Computed values

Crystal  Space group  System  Theory  Remark  Result
BaS3  P-421m  N on S's site, site 4e at 0.18 0.68 0.48  r2SCAN+rVV10 with HSE06 band edges  -  number of unpaired electrons in the +1 charge state 0.00; number of unpaired electrons in the 0 charge state 1; number of unpaired electrons in the -1 charge state 0.00
LaScSb  I4/mmm  (103) surface, ending in half a plane of Sc over Sb  r2SCAN+rVV10  -  surface energy σ 1.20 J/m²
tetragonal NaIr2P2  I4/mmm  -  r2SCAN  -  average volume per atom 18.3 Å³/atom
Al2O3  -  Fe interstitial migration, θ-phase, charge state +3, unpaired electrons: 5  HSE06  this method missed its lab check  diffusion barrier along [0 1 0] 0.54 eV